Compound, Symmetry, Theory, Result
Y2PtTe, R-3m, r2SCAN+SOC, formation energy -1.4 eV/atom
Cs4SnPb3Sb4, P3m1, DFT-HSE06, highest zone-centre vibration of the computed cell 153.1 cm⁻¹; energy of mixing from CsSnSb and CsPbSb in the P3m1 structure 0.763 meV/atom